In5Sn in C2/m
functional: DFT-r2SCAN
bare conduction-electron plasma energy E_p: 8.95 eV
lowest of the three principal unscreened plasma energies: 8.36 eV
lowest plasmon excitation energy: 11.62 eV
plasmonic quality factor −ε_1/ε_2 at 633 nm: 1.4
percentage of solar radiation absorbed by an opaque slab: 13 %
visible transmittance T_vis at a film thickness of 10 nm: 13 %

AgScZrSe4 in Imma
functional: r2SCAN+rVV10
band-gap shift per unit pressure: -38.7 meV/GPa
calculated bandgap volume deformation potential α_V: 2.63 eV
calculated dE_g^dir/d ln V: 2.63 eV
bulk modulus (K): 67.8 GPa

LaFeRu in Imma
functional: DFT-r2SCAN
formation energy from the elements: -0.05 eV atom⁻¹

SnSiSe3 in P2_1/c
functional: r2SCAN+rVV10
density of states effective mass of holes: 2.6 mₑ
300 K effective density of valence-band states N_V: 1e+20 cm^-3
valence-band separation E_v1 − E_v2: 0.00 eV

Zr6CoGa2 in P-62m
functional: DFT-r2SCAN
average spin moment per Co atom including induced moments: 0.07 μB

Fr2LiGaF6 in P-3m1
functional: DFT-r2SCAN
average QTAIM charge of Fr: 0.95 e
average QTAIM charge of Li: 0.91 e
average QTAIM charge of Ga: 2.16 e
average QTAIM charge of F: -0.83 e

Mg2Au2Zn in P4/mbm
functional: DFT-r2SCAN
bare conduction-electron plasma energy E_p: 7.85 eV
lowest of the three principal unscreened plasma energies: 7.72 eV
lowest plasmon excitation energy: 8.60 eV
plasmonic quality factor −ε_1/ε_2 at 633 nm: 2.9
percentage of solar radiation absorbed by an opaque slab: 13 %
visible transmittance T_vis at a film thickness of 10 nm: 32 %

Rb2TcClF5 in I4mm
functional: DFT-HSE06
calculated E_gap: 4.23 eV

ZrMn3 in P1
functional: DFT-r2SCAN
ρλ figure of merit along the worst transport axis: 60.6 ×10⁻¹⁶ Ω m²

MgHf3Ir4 in R-3m
functional: DFT-r2SCAN
interband contribution to ε_2 at 3 eV: 12
interband contribution to ε_2 at 5 eV: 16

YPt2ZnAl in I-4m2
functional: DFT-r2SCAN
electric field gradient V_zz at Y: 8.93 ×10²¹ V/m²
Y-site field-gradient asymmetry parameter: 0.00
electric field gradient V_zz at Zn: -0.99 ×10²¹ V/m²
Zn-site field-gradient asymmetry parameter: 0.00
magnitude of the Zn quadrupole coupling constant: 2.93 MHz
highest nuclear quadrupole resonance frequency of zinc: 0.880 MHz

LaNpF6 in Amm2, 237Np Mössbauer spectrum
functional: DFT-r2SCAN
isomer shift at Np nuclei (NpAl2 standard): 39 mm/s